Simulation summary

compound & space group & experimental value & method & result \\
\hline
OsPS & P2$_{1}$/c, monoclinic & density 9.24 g/cm³ (arsenopyrite type, 298 K, X-ray density) & DFT (r2SCAN) & density 9.23 g/cm³; energy above competing phases 74 meV/atom; cohesive energy 5.39 eV/atom \\
NiHfCl6 & R-3 & - & r²SCAN+U & density 4.07 g/cm³; energy above competing phases 67 meV/atom \\
WMnB & Pnma, orthorhombic & - & DFT (r2SCAN) & density 12.99 g/cm³; cohesive energy 6.15 eV/atom; states at Fermi level 0.303 per eV per atom \\
TaMoN$_{2}$ & P6$_{3}$/mmc, hexagonal & - & DFT (r2SCAN) & density 12.17 g/cm³; cohesive energy 6.69 eV/atom; states at Fermi level 0.25 per eV per atom \\
CaNi$_{5}$Si$_{3}$ & Cmcm, orthorhombic & - & DFT (r2SCAN) & density 5.67 g/cm³; energy above competing phases -30 meV/atom; cohesive energy 4.97 eV/atom; states at Fermi level 0.43 per eV per atom \\
Mn$_{5}$Ge$_{2}$P & Cmcm, orthorhombic & - & DFT (r2SCAN) & density 7.00 g/cm³; energy above competing phases 61 meV/atom; cohesive energy 3.68 eV/atom; states at Fermi level 0.42 per eV per atom \\
CsReF$_{5}$ & C2/m, monoclinic & - & DFT (r2SCAN) & density 5.58 g/cm³; energy above competing phases 50 meV/atom; cohesive energy 4.37 eV/atom \\
potassium trichlorocadmate (KCdCl$_{3}$) & R$\bar{3}$, rhombohedral & KCdCl3 (E24, Pnma): density 3.33 g/cm³ & r²SCAN+rVV10 & density 3.03 g/cm³; energy above competing phases 46 meV/atom; cohesive energy 3.01 eV/atom \\
CrCoPt$_{2}$ & P4/mmm, tetragonal & - & DFT (PBE) & density 15.04 g/cm³; energy above competing phases 33 meV/atom; cohesive energy 5.25 eV/atom; states at Fermi level 1.05 per eV per atom \\
silver(I) chloride (AgCl) & P3m1, trigonal & AgCl (Fm-3m): density 5.578 g/cm³, cohesive energy 127 kcal/mol, or 2.75 eV per atom (six-coordinate structure) & DFT (r2SCAN) & density 5.00 g/cm³; energy above competing phases 40 meV/atom; cohesive energy 2.69 eV/atom \\
Ba$_{3}$Nb$_{2}$S$_{8}$ & R$\bar{3}$m, rhombohedral & - & DFT (PBE) & density 3.82 g/cm³; energy above competing phases -17 meV/atom; cohesive energy 4.92 eV/atom \\
EuBiSb & Cmcm, orthorhombic & - & r²SCAN+rVV10 & density 8.93 g/cm³; energy above competing phases -5 meV/atom; cohesive energy 3.40 eV/atom; states at Fermi level 0.43 per eV per atom \\
Co$_{2}$RhPt$_{2}$ & I4mm, tetragonal & - & DFT (r2SCAN) & density 15.04 g/cm³; cohesive energy 5.35 eV/atom; states at Fermi level 0.658 per eV per atom \\
Cd2As3I & C2/c & - & DFT (PBE) & density 5.69 g/cm³; energy above competing phases 3 meV/atom; cohesive energy 2.17 eV/atom \\
HoSF & P4/nmm & density 7.46 g/cm³ (tetragonal PbFCl type, X-ray density) & DFT (PBE) & density 7.40 g/cm³; energy above competing phases 8 meV/atom \\
La$_{2}$Pd$_{3}$Zn$_{14}$ & R$\bar{3}$m, rhombohedral & - & DFT (r2SCAN) & density 8.00 g/cm³; energy above competing phases -1 meV/atom; cohesive energy 2.57 eV/atom; states at Fermi level 0.37 per eV per atom \\